Computed values

Ge-Ge bond cleavage in GeH(GeH3)2-GeH3 (a cluster model of germanium) by OH⁻ in aqueous solution, 3 further explicit waters, etchant at 1 mol/L, direct path with no adduct by PBE0-D3(BJ)/SMD//B3LYP-D4 (remark: this method missed its lab check; no saddle was found, so a constrained structure stands in for it; in ωB97M-V/SMD it lies below a neighboring minimum, so is no barrier from that side) => relative Gibbs free energy of TS1 (Ge-O bond making, Ge-Ge bond breaking, 25 °C, separated reactants = 0) 98.6 kJ/mol
Si–Br bond-breaking reaction of SiH(SiH3)2–Br, a cluster model for Si following halogen-based etching, with HF2⁻(aq), 3 further explicit waters, etchant at 1 mol/L, associative path by r2SCAN-D4/SMD//B3LYP-D4 (remark: this method missed its lab check; in ωB97M-V/SMD it lies below a neighboring minimum, so is no barrier from that side) => ΔG‡(TS1) vs. separated reactants (Si–F formation + H transfer, 25 °C) 19.5 kJ/mol
the aqueous cleavage of the Si-Cl bond of SiH2(SiH3)-Cl (a cluster model of silicon after a halogen's etch) by water (helped by HF), 3 further explicit waters, etchant at 1 mol/L, associative path by LC-ωPBE-D3(BJ)/SMD//B3LYP-D4 (remark: this method missed its lab check; no saddle was found, so a constrained structure stands in for it) => G(TS1) − G(separated reactants) for Si–O formation at 25 °C 35.3 kJ/mol
the aqueous cleavage of the Si-N bond of SiF3-N(SiH3)2 (a cluster model of silicon nitride) by H2SO4, 3 further explicit waters, etchant at 1 mol/L, its parts already together, associative path by ωB97M-V/C-PCM//B3LYP-D4 (remark: this method missed its lab check; no saddle was found, so a constrained structure stands in for it) => G(TS1) − G(separated reactants) for Si–O formation at 25 °C 46.5 kJ/mol
hydrolysis of the Si–O bond in the SiO2 cluster model Si(OSiH3)3-OSiH3 by H2O in aqueous solution, 3 further explicit waters, in pure water, associative path by ωB97M-V/C-PCM//B3LYP-D4 (remark: this method missed its lab check; in ωB97M-V/SMD it lies below a neighboring minimum, so is no barrier from that side) => G(TS1) − G(separated reactants) for Si–O formation at 25 °C 60.8 kJ/mol, ΔG(separated reactants → TS2) at 25 °C (H transfer) 90.6 kJ/mol, Gibbs free energy change from the isolated reactants to the third transition state (coupled Si-O cleavage and H transfer) at 25 °C 85.4 kJ/mol
Si-Ge bond oxidation by CH3CO3H(aq) (SiGe under native oxide, cluster model Si(OSiH3)2(GeH3)-GeH3), 3 further explicit waters, etchant at 1 mol/L, multistep oxidation by ωB97M-V/C-PCM//B3LYP-D4 (remark: this method missed its lab check; in ωB97M-V/SMD it lies below a neighboring minimum, so is no barrier from that side) => ΔG‡(TS1) vs. separated reactants (Si–O formation + H transfer, 25 °C) 80.7 kJ/mol
the aqueous cleavage of the Si-Si bond of SiH(OSiH3)2-SiH3 (a cluster model of silicon's native oxide) by HF2⁻, 3 further explicit waters, etchant at 1 mol/L, associative path by ωB97M-V/SMD//B3LYP-D4 (remark: this method missed its lab check; no saddle was found, so a constrained structure stands in for it) => ΔG‡(TS1) vs. separated reactants (Si–F formation + H transfer, 25 °C) 54.9 kJ/mol, Gibbs free energy of TS2 (Si–Si bond cleavage) relative to the separated reactants at 25 °C 53.2 kJ/mol
the aqueous cleavage of the Si-O bond of SiF3-OGe(OH)3 (a cluster model of SiGe's oxide) by F⁻, 3 further explicit waters, etchant at 1 mol/L, associative path by ωB97M-V/C-PCM//B3LYP-D4 (remark: this method missed its lab check; no saddle was found, so a constrained structure stands in for it; in ωB97M-V/SMD it lies below a neighboring minimum, so is no barrier from that side) => G(TS1) − G(separated reactants) for Si–F formation at 25 °C 5.2 kJ/mol
OH⁻-induced splitting of In(OH)2(H2O)-AsH2 (InAs model cluster) at its In–As bond under aqueous conditions, 3 further explicit waters, etchant at 1 mol/L, hydrolysis by LC-ωPBE-D3(BJ)/SMD//B3LYP-D4 (remark: this method missed its lab check; no saddle was found, so a constrained structure stands in for it; includes the metal's uptake of water; the metal may hold too few waters) => Gibbs energy of the first transition state relative to the separated reactants (In-As breaks, 25 °C) 71.6 kJ/mol
the aqueous cleavage of the Si-O bond of Si(CH3)3-OSiH3 (a cluster model of a low-k organosilicate) by HF, 3 further explicit waters, etchant at 1 mol/L, associative path by ωB97M-V/SMD//B3LYP-D4 (remark: this method missed its lab check; in ωB97M-V/SMD it lies below a neighboring minimum, so is no barrier from that side) => Gibbs free energy of the first transition state (Si-F bond formation and 2 H transfers) relative to the separated reactants at 25 °C 106.0 kJ/mol, free energy of the second transition state (Si–O bond breaking and 2 hydrogen transfers) with respect to the isolated reactants at 25 °C 103.6 kJ/mol
aqueous cleavage of the Si-N bond of Si(NH2)2-NH in the ring Si(NH2)2NH(SiH2NH)2 (a cluster model of silicon nitride) by F⁻, 3 further explicit waters, etchant at 1 mol/L, associative path by LC-ωPBE-D3(BJ)/SMD//B3LYP-D4 (remark: this method missed its lab check; in ωB97M-V/SMD it lies below a neighboring minimum, so is no barrier from that side) => G(TS1) − G(separated reactants) for Si–F formation at 25 °C 55.9 kJ/mol
wet-chemical oxidation of the Si-Ge bond in native-oxide-capped SiGe (Si(OSiH3)3-GeH3 cluster) by aqueous H2O2, 3 further explicit waters, etchant at 1 mol/L, multistep oxidation by r2SCAN-D4/SMD//B3LYP-D4 (remark: this method missed its lab check; in ωB97M-V/SMD it lies below a neighboring minimum, so is no barrier from that side) => Gibbs free energy of the first transition state (Si-O bond formation and 4 H transfers) relative to the separated reactants at 25 °C 83.4 kJ/mol
HF2⁻ attack on the germanium model cluster Ge(GeH3)F2-H in water with cleavage of the Ge–H bond, 3 further explicit waters, etchant at 1 mol/L, associative path by ωB97M-V/SMD//B3LYP-D4 (remark: this method missed its lab check; no saddle was found, so a constrained structure stands in for it) => G(TS1) − G(separated reactants) for Ge–F formation at 25 °C 30.1 kJ/mol
the aqueous cleavage of the Ge-Si bond of GeH2(SiH3)-SiH3 (a cluster model of SiGe) by NH3, 3 further explicit waters, etchant at 1 mol/L, direct path with no adduct by ωB97M-V/C-PCM//B3LYP-D4 (remark: this method missed its lab check; no saddle was found, so a constrained structure stands in for it) => G(TS1) − G(separated reactants) for Ge-N formation and Ge-Si cleavage at 25 °C 177.5 kJ/mol
Sc–O bond cleavage in Sc(OH)F(H2O)-OSc(OH)2(H2O) (a cluster model of Sc2O3) by HCl in aqueous solution, 3 further explicit waters, etchant at 1 mol/L, its parts already together, a path on which the metal first binds the new group by PBE0-D3(BJ)/SMD//B3LYP-D4 (remark: this method missed its lab check; the vibrations don't confirm a saddle; includes the metal's uptake of water; the metal may hold too few waters; forms with a further bridge, which can be much lower, were left out) => G(TS1) − G(separated reactants) for Sc–Cl formation at 25 °C -68.2 kJ/mol
aqueous cleavage of the Si-O bond of Si(CH3)3-OSi(OH)3 (a cluster model of a silylated oxide or low-k film) by HO2⁻ (keeping its O-O bond), 3 further explicit waters, etchant at 1 mol/L, associative path by ωB97M-V/SMD//B3LYP-D4 (remark: this method missed its lab check; in ωB97M-V/SMD it lies below a neighboring minimum, so is no barrier from that side) => G(TS1) − G(separated reactants) for Si–O formation at 25 °C 47.0 kJ/mol
Si–H bond-breaking reaction of SiF3-H with water in the aqueous phase, 3 further explicit waters, in pure water, associative path by ωB97M-V/C-PCM//B3LYP-D4 (remark: this method missed its lab check; no saddle was found, so a constrained structure stands in for it; in ωB97M-V/SMD it lies below a neighboring minimum, so is no barrier from that side) => G(TS1) − G(separated reactants) for Si–O formation at 25 °C 26.4 kJ/mol
aqueous-phase oxidation of In(OH)2(H2O)-AsH2 (a cluster representing InAs) at the In-As bond by the HO2⁻ ion, 3 further explicit waters, etchant at 1 mol/L, multistep oxidation by ωB97M-V/SMD//B3LYP-D4 (remark: this method missed its lab check; probably too high, as this functional overestimates saddles with a long O-O bond; includes the metal's uptake of water; the metal may hold too few waters) => Gibbs energy of the first transition state relative to the separated reactants (As-O forms and O-O breaks, 25 °C) 78.6 kJ/mol
the aqueous cleavage of the Hf-O bond of Hf(OH)3-OAl(OH)2(H2O) (a cluster model of doped or mixed HfO2) by H3PO4, 3 further explicit waters, etchant at 1 mol/L, a path on which the metal first binds the new group by ωB97M-V/SMD//B3LYP-D4 (remark: this method missed its lab check; no saddle was found, so a constrained structure stands in for it; in ωB97M-V/SMD it lies below a neighboring minimum, so is no barrier from that side; includes the metal's uptake of water; the metal may hold too few waters; forms with a further bridge, which can be much lower, were left out) => G(TS1) − G(separated reactants) for Hf–O formation at 25 °C -39.8 kJ/mol
aqueous cleavage of the B-O bond of B(OH)2-OH by H2O2 (keeping its O-O bond), 3 further explicit waters, etchant at 1 mol/L, associative path by LC-ωPBE-D3(BJ)/SMD//B3LYP-D4 (remark: this method missed its lab check; in ωB97M-V/SMD it lies below a neighboring minimum, so is no barrier from that side) => ΔG‡(TS1) vs. separated reactants (B–O formation + H transfer, 25 °C) 59.8 kJ/mol, ΔG(separated reactants → TS2) at 25 °C (H transfer) 52.5 kJ/mol
aqueous SiF3-SnH3 + F⁻ reaction (Si–Sn cleavage, SiGeSn cluster model), 3 further explicit waters, etchant at 1 mol/L, associative path by r2SCAN-D4/SMD//B3LYP-D4 (remark: this method missed its lab check; no saddle was found, so a constrained structure stands in for it) => G(TS1) − G(separated reactants) for Si–F formation at 25 °C 26.3 kJ/mol
the aqueous cleavage of the Si-Si bond of Si(SiH3)2F-SiH3 (a cluster model of silicon) by HF2⁻, 3 further explicit waters, etchant at 1 mol/L, associative path by ωB97M-V/C-PCM//B3LYP-D4 (remark: this method missed its lab check; no saddle was found, so a constrained structure stands in for it) => G(TS1) − G(separated reactants) for Si–F formation at 25 °C 48.0 kJ/mol
aqueous cleavage of the Si-Si bond of SiF-Si at a corner of a ten-atom cage cut from silicon and capped with H, as on a (111) face (a cluster model of silicon) by F⁻, 3 further explicit waters, etchant at 1 mol/L, associative path by LC-ωPBE-D3(BJ)/SMD//B3LYP-D4 (remark: this method missed its lab check; in ωB97M-V/SMD it lies below a neighboring minimum, so is no barrier from that side) => G(TS1) − G(separated reactants) for Si–F formation at 25 °C 40.1 kJ/mol
the aqueous cleavage of the Si-C bond of SiF3-CH3 (a cluster model of a low-k organosilicate) by OH⁻, 4 further explicit waters, etchant at 1 mol/L, associative path by ωB97M-V/C-PCM//B3LYP-D4 (remark: this method missed its lab check; in ωB97M-V/SMD it lies below a neighboring minimum, so is no barrier from that side) => ΔG‡(TS1) vs. separated reactants (Si–O formation + H transfer, 25 °C) 35.2 kJ/mol